DFT results

According to PBEsol ΔSCF on r2SCAN+rVV10 geometries, a surface O atom (bonded to H and Si, and to Si of the adsorbate; 0.5 Å below the adsorbate-free surface's top heavy atom) beside intact adsorbed SiH2 on amorphous SiO2 surface at a coverage of 4.1 OH per nm² (at a coverage of 0.69/nm²) (remark: its lab check passed, but had no case like this; one small patch, and a learned potential made the glass; the surface is metastable, as it has a lower form; at best metastable, as a reacted form is lower) has an EB(O 1s) (adsorbate-free surface E_vac = 0, calibrated to one experimental line) of 540.21 eV and a XPS chemical shift of O 1s from the substrate component of 2.05 eV.